Calculated properties

[HSE06] kesterite Cu2ZnGeS4 [I-4], -3% biaxial strain in the (110) plane: wavenumber of the lowest-lying optical phonon at the Brillouin zone centre (negative if imaginary) = 67.93 cm-1
[HSE06] Al3InP2As2 [Pmm2], lattice parameters set to GaAl3P2As2 values: calculated band-gap energy = 1.95 eV
[MS2] Pd4Nb [I4/m]: electronic density of states near the Fermi level (within about 0.2 eV) = 0.771 states/eV per atom
[optB88-vdW] Pt2TiSe4Te2 [P-3m1]: net magnetization = 0.02 μB per atom
[LDA] Zr3HfC [Pm-3m]: Poisson's ratio from the Hill-averaged bulk and shear moduli = 0.304, isotropic aggregate VP = 5.282 km s⁻¹, transverse elastic wave velocity in the polycrystal = 2.804 km s⁻¹, Debye characteristic temperature from elastic data = 352.9 K
[r2SCAN+D3(BJ)-ATM] AlGa4In2P7 [Imm2], uniaxially strained by +2% along [100]: calculated band-gap energy = 1.43 eV
[r2SCAN] PdNiGe [P4/nmm], +1% uniaxial strain along [001], other dimensions held: ρ(300 K) = 12.4 μΩ·cm
[SevenNet-0 (machine-learned potential)] CuLa2Si [Amm2]: modulus of rigidity (Hill average) = 12.25 GPa, Young's modulus (Voigt–Reuss–Hill average) = 34.15 GPa, Poisson's ratio from the Hill-averaged bulk and shear moduli = 0.394, isotropic aggregate VP = 3.433 km s⁻¹, transverse elastic wave velocity in the polycrystal = 1.437 km s⁻¹, Debye characteristic temperature from elastic data = 163.6 K
[GAM] InSrO6I [P312]: calculated minimum direct energy gap = 2.240 eV
[r2SCAN] SnPb3STeSe2 [Pmm2], -1% uniaxial strain along [100]: longest Se–neighbour distance in the first coordination sphere = 3.338 angstrom, average Poisson strain = 0.319 %
[r2SCAN+D3(BJ)] Ca2GaAl [R3m], on the lattice of Ba2GaAl: electronic density of states near the Fermi level (within about 0.2 eV) = 0.422 states/eV per atom, average electron speed at the Fermi level = 3.818 10⁵ m/s
[HSE06] GaIrHfMg [F-43m]: calculated band-gap energy = 1.54 eV
[r2SCAN] Be4Hg2S3Se3 [P3m1]: electron effective mass = 0.25 m0
[r2SCAN+SOC] GaInCd2Ag4 [Cmmm]: ΔEf = 0.00 eV per atom
[PBEsol] SnCaAs2 [I-42d] (remark: doubtful): relative permittivity εr (electronic contribution, averaged over directions) = 11.90, directionally averaged long-wavelength refractive index = 3.449
[optB88-vdW] FeZr2 [Cmcm]: electronic density of states near the Fermi level (within about 0.2 eV) = 0.871 states/eV per atom, spin polarization near the Fermi level = 6.34 %, maximum site-projected spin moment = 0.187 μ_B